Simulation summary

[r2SCAN] low-temperature phase MnBi in #194, (0001)-oriented surface, terminated by a half layer of Bi over Mn: magnetic moment within the atomic spheres of the uppermost Mn atoms = 4.22 Bohr magnetons
[r2SCAN] orthorhombic VCoSi in #62, (210)-oriented surface, terminated by Si over V: magnetic moment within the atomic spheres of the uppermost V atoms = 1.31 Bohr magnetons
[r2SCAN+U] triclinic SrV(BO3)2 in #2, (100)-oriented surface, terminated by a half layer of O over B, O, a half layer of O and SrV: magnetic moment within the atomic spheres of the uppermost V atoms = 0.79 Bohr magnetons
[r2SCAN] double perovskite Sr2CaReO6, (10-1)-oriented surface, terminated by O over O: magnetic moment within the atomic spheres of the uppermost Re atoms = 0.22 Bohr magnetons